SiO2 on Si(001) (model 3), Si atom (bonded to 1 H at 1.47 Å and 3 O at 1.61 to 1.64 Å; 3.6 Å into the amorphous SiO2 from the interface) in a stack by HSE06 ΔSCF (remark: atoms' shifts narrowly missed their lab check; one small model of the interface; the frozen core made Si's shifts 12% too large in test molecules; includes this model's interface dipole) → core-level shift (CLS) of Si 2p from its mean binding energy at interior sites of the silicon layer 3.64 eV
diamond cubic Si (Fd-3m), Te on Si's site next to interstitial Cl, charge +1, atom: Si with 3 Si at 2.33 to 2.37 Å and 1 Te at 2.54 Å, 2.5 Å from the defect by r2SCAN ΔSCF (remark: such values missed their lab check; one k-point can split like atoms by about 0.3 eV; the frozen core may make Si's shifts 10 to 20% too large) → ΔBE(Si 2p) vs. defect-free bulk 0.58 eV, initial-state Si 2p binding-energy shift with respect to the pristine crystal 0.72 eV, final-state term of the Si 2p CLS (referenced to the defect-free bulk) -0.14 eV
nitrided SiO2/4H-SiC(11-20), Si atom (bonded to 1 O at 1.63 Å, 2 C at 1.78 to 1.91 Å and 1 N at 1.79 Å; 1.8 Å from the defect's centre; 0.8 Å into the 4H-SiC from the interface) at a C dangling bond (backed by three Si) (charge -1; 0.7 Å into the 4H-SiC from the interface) in a stack by PBEsol ΔSCF on HSE06 geometries (remark: atoms' shifts narrowly missed their lab check; one small model of the interface; the frozen core made Si's shifts 12% too large in test molecules) → Si 2p core-level shift relative to the same atom in the defect-free structure -1.01 eV, initial-state part of the defect-induced Si 2p BE shift (same atom, with vs. without the defect) -0.95 eV, final-state contribution to the Si 2p core-level shift relative to the same atom without the defect -0.06 eV